Computed values

Task: estimate the rev-vdW-DF2 result for CH3CH2I(ads) → C2H5(ads) + I(ads) on Mo(110) at an I precoverage of 5.3 nm⁻² (lateral cell area: 1.12 nm²) (remark: this method missed its lab check on clean surfaces' barriers).
Answer: activation energy (Ea) relative to the adsorbed reactant state 0.61 eV and ΔETS relative to the clean surface (gas-phase reference for both) 1.00 eV

Task: estimate the r2SCAN+rVV10 result for the etch step CHF3(g) → CF2 (on 2 Si) + F (on 1 Si) + H (on 1 Si), with the surface's Si-Si parted (CHF3 breaking its C-F bond) on bare Si(111), with adatoms and rest atoms (2×2) (1.54 nm² cell).
Answer: r(F-C) at the TS, bond broken 1.84 Å and lower bound on the imaginary frequency of the first-order saddle point 356 cm⁻¹

Task: estimate the DFT-r2SCAN result for a free-standing wire, 1.26 nm across and running along [111], of TiN (titanium nitride) (#225) (96 atoms/cell, cell formula Ti48N48) (remark: not checked against measurements; magnetic here, unlike the bulk, perhaps spuriously).
Answer: energy ΔE above the bulk crystalline phase (T = 0 K) 0.567 eV per atom and surface excess energy based on nominal area at 0 K 3.01 J/m2

Q: What does r2SCAN on HSE06 geometries give for fluorine on the oxygen site adjacent to tantalum on the hafnium site in HfZrO4 (HZO) (#7) (polar orthorhombic phase, Hf and Zr in alternate (001) planes, charge -1, spin 1/2, on the O site with 2 Hf and 2 Zr at a mean 2.19 Å, about C1 symmetry, nucleus: F with 2 Zr at 2.16 to 2.33 Å, 1 Hf at 2.21 Å and 1 O at 2.47 Å, part of the defect, 3.08 Å from the atom with the most spin) (remark: this charge is never the stable one)?
A: The Voronoi spin population of the atom is 0.004 electrons.

Task: estimate the DFT-r2SCAN result for Ca_i migration in CuAu-I ordered InGaAs2 (#115) (an ordered alloy, path: the lowest for long-range travel within one plane, charge +2) (remark: a rival form or path lies close; not checked against measurements).
Answer: Em(ΔV/V0 = -1.5%, hydrostatic strain) 1.277 eV, Em(ΔV/V0 = +1.5%, hydrostatic strain) 1.196 eV, activation energy for migration under -2% biaxial strain in the (001) plane 1.292 eV, activation energy for migration under +2% biaxial strain in the (001) plane 1.159 eV, migration energy at -1% strain under uniaxial stress along [100] of the tetragonal cell, most favorable orientation 1.216 eV and migration energy at +1% strain under uniaxial stress along [100] of the tetragonal cell, most favorable orientation 1.184 eV

Task: estimate the harmonic transition-state theory on rev-vdW-DF2 result for the surface step Al(CH3)3I* + Cu* → Al(CH3)2I* + Cu(CH3)* on the Al/Cu-terminated (101) surface of θ-CuAl2 (remark: this method missed its lab check on barriers; an adsorbate has partly split; the saddle is only one stage's, and another may be higher; DFT didn't follow the whole path).
Answer: log10(k_rev/s⁻¹) at 300 °C, per site at unit coverages 5.4

Q: What does DD-r2SCAN give for phosphorus on the silicon site adjacent to a silicon monovacancy in 4H-silicon carbide (Si(h) and Si(k) sites, total magnetization 1 μ_B (q = -2) and 0 μ_B (q = -3))?
A: The E(2-/3-) - E_VBM is 2.92 eV and the E_CBM - E(2-/3-) is 0.59 eV.

Task: estimate the harmonic transition-state theory on rev-vdW-DF2 result for the reaction AlH(EtCp)* → Al(EtCp)* + H* on Al/Co-terminated CoAl(110) (remark: this method missed its lab check on barriers; an adsorbate's ring lies on the surface, and has nearly left its metal).
Answer: log10(k1/s⁻¹), forward step, T = 200 °C 12.9, log10(k1/s⁻¹), forward step, T = 300 °C 12.9 and log10(k1/s⁻¹), forward step, T = 400 °C 13.0

Q: What does HSE06 ΔSCF give for a Ga atom (bonded to 1 H at 1.82 Å and 4 N at 1.98 to 2.06 Å; bonded to the added H; 3.4 Å into the GaN from the interface at the Ga face (0001) of GaN) at interstitial H (charge -1; 2.7 Å into the GaN from the interface at the Ga face (0001) of GaN) in a stack of Al2O3 film on the GaN(0001) substrate (remark: atoms' shifts narrowly missed their lab check; one small model of the interface; the glass has partly ordered)?
A: The Ga 2p chemical shift relative to the same atom in the absence of the defect is -0.72 eV.

Q: What does r2SCAN+rVV10 give for the reaction N2H4 → NHNH2* + H* (dissociative adsorption) on clean Ta(110) (lateral cell area of 1.23 nm²)?
A: The Bader charge on the reacting N atom in the transition state is -0.85 e and the Bader charge on the reacting H atom in the transition state is 0.06 e.

Q: What does PBEsol on rescaled r2SCAN geometries give for the C-H interstitial pair in Ru (ruthenium) (#194) (96-site cell, pair separation 5.16 Å, no common host neighbours, C with 6 and H with 6 Ru neighbours) (remark: not checked against measurements)?
A: The binding energy of the complex (positive if association is favoured) is -0.007 eV.

Q: What does DFT-PBEsol give for (Sc,V)-codoped HfO2 in the non-polar Pbcn phase, with Sc on 3.12% and V on 3.12% of cation sites (zero stress, one Hf30ScVO64 special quasirandom structure (SQS)) (remark: not checked against measurements)?
A: The energy above the polar orthorhombic phase (Pca2_1) is 45.9 meV per formula unit.

Q: What does optB86b-vdW on r2SCAN geometries give for iron diffusion by exchange with a vacancy in ZrN (zirconium nitride) (#225) (occupying the Zr lattice site, associated with a missing Zr atom) (remark: not checked against measurements; activation energies built on it missed their lab check)?
A: The barrier to long-range 3D migration is 2.92 eV and the maximum saddle-point energy of the dopant-moving jumps, with the lowest dopant–vacancy pair as zero is 2.92 eV.

Task: estimate the r2SCAN with semicore states result for a Zn atom (bonded to 4 O at 1.93 to 2.10 Å) in amorphous In-Zn oxide (In:Zn = 1:2) (defect-free, quenched sample 3) (remark: such values missed their lab check; a learned potential made the glass).
Answer: ⁶⁷Zn C_Q 44.6 MHz

Q: What does HSE06-D3(BJ)//r2SCAN+rVV10 give for a neutral B atom on Ga's site in hydrogen-covered GaN(000-1) (H coverage of 3/4 monolayer, surface supercell of 1.05 nm²) (remark: r2SCAN+rVV10 missed its lab check)?
A: The segregation energy from the 6th to the 2nd atomic layer, negative if favorable is -0.95 eV and the segregation energy from the sixth to the fourth atomic layer, negative if favourable is -0.09 eV.

Task: estimate the HSE06-D3(BJ)//r2SCAN+rVV10 result for the etch step (*Ge)SiHF2 → *GeF + SiHF(g) (SiHF leaving) on Ge(111), with one H on each top Ge atom (1.25 nm² cell) (remark: r2SCAN+rVV10 missed its lab check on barriers; the products lie above the transition state; the saddle covers only part of the step; the saddle may be that of another motion).
Answer: E_act 2.94 eV and overall Ea (max. rise from any state to a later one, incl. desorption) 3.69 eV

Q: What does harmonic transition-state theory on optB88-vdW//rev-vdW-DF2 give for the reaction Si3H8* → SiH3SiH2SiH2* + H* on Ru/Si-terminated CsCl-type RuSi(110) precovered with 3.1 PF3 per nm² (0.97 nm² cell) (remark: the same calculation in rev-vdW-DF2 missed its lab check on clean surfaces' barriers)?
A: The log10 of the unblocked reaction probability per gas-surface encounter at 300 °C (no blocking by the layer) is 0.0.

Q: What does PBEsol on HSE06 geometries give for gallium on the silicon site adjacent to sodium at an interstitial site in quartz (silica) (#154) (charge +1, spin 1/2, about C1 symmetry, nucleus: O with 2 Si at 1.60 to 1.63 Å, 2.54 Å from the atom with the most spin) (remark: HSE06, which gave the structure, may spread the hole too far)?
A: The a_iso(¹⁷O) is -7.57 MHz, the axial component of the ¹⁷O hyperfine tensor, (A∥ − A_iso)/2 is -16.0 MHz, the ¹⁷O quadrupolar coupling constant CQ is -4.35 MHz and the Voronoi spin population of the atom is 0.096 electrons.

Q: What does DFT (LDA) give for the 8-formula-unit SrHfO3 perovskite supercell with 1 Na substituted for Sr and 1 F for O (lowest in energy of the configurations tested, no applied stress, space group Pm, referred to pseudocubic axes a ≤ b ≤ c) (remark: not checked against measurements; includes local shifts around the defects)?
A: The polar displacement parallel to a averaged over hafnium sites is 0.021 Å, the average b-axis polar displacement of hafnium atoms is 0.000 Å, the avg. Hf polar shift ∥ c is 0.009 Å and the ionic polarisation using formal charges is 2.6 μC cm⁻².

Task: estimate the optB88-vdW//rev-vdW-DF2 result for the splitting of adsorbed SiCl3N(C(CH3)(NCH3))(CH3) into surface-bound SiCl3 and N,N'-dimethylacetamidinate fragments on the CoSi2(110) face terminated by both cobalt and silicon (Me-amd: N,N'-dimethylacetamidinate) (remark: the same calculation in rev-vdW-DF2 missed its lab check; the saddle is mainly another motion than the bond's breaking).
Answer: transition-state level on the energy profile, with the gas-phase reactant as zero -0.14 eV

Q: What does harmonic transition-state theory on optB88-vdW//rev-vdW-DF2 give for cyclo[CCCH2CH2CCHCH2CH2](ads) + O(ads) → cyclo[CCCH2CH2CCCH2CH2](ads) + OH(ads) on Ir(100) (remark: the same calculation in rev-vdW-DF2 missed its lab check on barriers)?
A: The log10 of the forward reaction rate per site in s⁻¹ at unit coverages and 200 °C is 1.6, the log10 of the forward reaction rate per site in s⁻¹ at unit coverages and 300 °C is 3.6, the log10 of the forward reaction rate per site in s⁻¹ at unit coverages and 400 °C is 5.0 and the log10(k_rev/s⁻¹) at 300 °C, per site at unit coverages is -0.9.

Task: estimate the r2SCAN+rVV10 result for the band of the Mo-N stretch of N bonded to Mo and Si (mixed with the Si-N stretch of N bonded to Mo and Si; twist of NH2 bonded to two Si; one mode per cell) at the reacting site after the step N-H* + MoF6 → N-MoF5* + HF on β-Si3N4(0001) functionalized with NH2 at 6.0/nm² and NH at 6.0/nm² (A_cell = 1.5 nm²) (remark: other bonds also changed, which the equation doesn't show; the product may have lower forms).
Answer: avg. bond length (stretching bonds) 1.768 Å, Cartesian spring constant between the bonded atoms along the internuclear axis 31.5 eV/Å² and band composition (share of the assigned motion) 34 %

Task: estimate the RPBE + harmonic transition-state theory on rescaled rev-vdW-DF2 geometries and vibrations result for inward diffusion of P at the Al/Sc-terminated Al3Sc(111) surface (1.1 P atoms/nm², from its most stable site on the surface to that up to 2.15 Å deep) (remark: not checked against measurements; the saddle leads to a state with a displaced host atom).
Answer: log10 of the rate coefficient in 1/s at 200 °C -5.5, log10 of the rate coefficient in 1/s at 300 °C -2.4 and log10 of the rate coefficient in 1/s at 400 °C -0.1

Q: What does DFT-HSE06 give for S_i migration in baddeleyite (zirconia) (path: the lowest for long-range travel within one plane, charge +2) (remark: a rival form or path lies close; not checked against measurements)?
A: The lowest principal value of the elastic dipole difference, saddle point minus orientation-averaged ground state (positive = expansive) is 4.4 eV, the middle eigenvalue of ΔP = P_saddle − ⟨P_ground state⟩, with ⟨ ⟩ the average over orientations (positive for lattice expansion) is 15.4 eV and the highest principal value of the activation elastic dipole tensor (saddle point minus orientation-averaged ground state, positive for expansion) is 23.7 eV.

Q: What does rev-vdW-DF2 give for the H-transfer step from adsorbed CH2CH to the Rh(100) surface, CH2CH* → CH2C* + H*?
A: The length of the breaking C-H bond in the transition state is 1.46 Å, the imaginary frequency of the transition state (magnitude, rigid slab) is 627 cm⁻¹, the Bader charge on the adsorbate in the transition state (net) is -0.35 e and the change in forward activation energy on including zero-point energy is -0.09 eV.

Task: estimate the HSE06 on r2SCAN geometries result for an O atom (bonded to 1 In and 2 Ga; to 2 In and 2 Ga without the defect; 2.96 Å from the defect) at an O vacancy holding one H (charge -1; as H on metal; the missing O was bonded to 3 Ga; nearest metals Ga at 1.6 Å, Ga at 2.1 Å, Ga at 2.9 Å, In at 3.1 Å and In at 3.4 Å) in amorphous In-Ga oxide (In:Ga = 1:2) (remark: such values missed their lab check; a learned potential made the glass; metals trap two of the electrons, and in HSE06 such forms are almost never as stable as charge +1; includes a lasting rearrangement of the glass).
Answer: C_Q(¹⁷O) 6.38 MHz

Q: What does PBEsol on HSE06 geometries give for yttrium on the tin site in tetragonal rutile tin dioxide (charge +1, spin 1, about C2v symmetry, nucleus: O with 2 Sn at 2.16 Å and 1 Y at 2.40 Å, with the most spin, mean of 2 alike) (remark: not a gapped ground state in this method)?
A: The a_iso(¹⁷O) is -9.54 MHz, the axial component of the ¹⁷O hyperfine tensor, (A∥ − A_iso)/2 is -37.6 MHz, the ¹⁷O quadrupolar coupling constant CQ is -5.50 MHz and the Voronoi spin population of the atom is 0.526 electrons.

Task: estimate the DFT-r2SCAN result for interstitial hydrogen near the interfaces of a HfO2/SiO2 bilayer dielectric on Si(110) (0.1 Å into the Si from interface 1, the upper (110) face of Si against SiO2, bonded to 1 O at charge +1, bonded to 1 Si at charge -1) (remark: one site in one model; its depth differs with its charge; the same calculation in HSE06 missed its lab check).
Answer: (+1/-1) charge transition level above the Si VBM 0.69 eV

Task: estimate the LAK on r2SCAN geometries result for an O atom (neighbours Ga at 1.86 Å (which has 4 O), Zn at 2.08 Å (4 O), In at 2.22 Å (4 O), In at 2.31 Å (6 O); 4.06 Å from the defect) at an O vacancy holding one H (charge 0; as H on metal; the missing O was bonded to 1 In and 3 Zn; nearest metals Zn at 1.8 Å, Zn at 2.3 Å, Zn at 2.3 Å, In at 3.1 Å and Zn at 3.6 Å) in amorphous indium gallium zinc oxide with an atomic ratio of In:Ga:Zn = 2:1:2 (remark: not checked against measurements; a learned potential made the glass; this form is never the stable one in HSE06).
Answer: isotropic ¹⁷O hyperfine constant a_iso -39.9 MHz, ¹⁷O hyperfine coupling Axx (smallest-magnitude principal value) -29.9 MHz, ¹⁷O hyperfine principal value (intermediate in magnitude) -30.1 MHz and ¹⁷O hyperfine coupling Azz (largest-magnitude principal value) -59.7 MHz

Task: estimate the rev-vdW-DF2 result for the reaction Si3H8* → SiH3SiHSiH3* + H* on Si-terminated Mo3Si(110) precovered with 7.4 Br per nm² (1.35 nm² cell) (remark: this method missed its lab check on clean surfaces' barriers; the saddle has no imaginary mode on a rigid slab).
Answer: transition-state level on the energy profile, with the gas-phase reactant as zero 0.58 eV

Q: What does DFT-r2SCAN give for silicon on the boron site adjacent to a boron monovacancy in BN (boron nitride) (#216) (defect charge of -2) (remark: such values missed their lab check)?
A: The initial-state N 1s core-level shift ΔEB with respect to the perfect crystal for the atom at 1.1 Å from the defect centre is -3.32 eV, the initial-state N 1s core-level binding energy shift relative to the pristine crystal, averaged over 2 atoms at 2.1 Å from the defect center (lower value of 2 inequivalent site types at that distance) is -3.74 eV, the initial-state N 1s core-level binding energy shift relative to the pristine crystal, averaged over 2 atoms at 2.1 Å from the defect center (higher value of 2 inequivalent site types at that distance) is -0.90 eV, the initial-state N 1s BE shift vs. pristine bulk (one atom at 2.8 Å from the defect center, lower-valued of 2 distinct environments there) is -3.93 eV and the initial-state N 1s core-level binding energy shift relative to the pristine crystal for an atom 2.8 Å from the defect center (higher value of 2 inequivalent site types at that distance) is -0.79 eV.

Q: What does DD-RSH-CAM give for strontium on the molybdenum site in 3R-molybdenum disulfide (remark: a further charge may be stable)?
A: The maximum stable charge state, q_max is 0.00 e.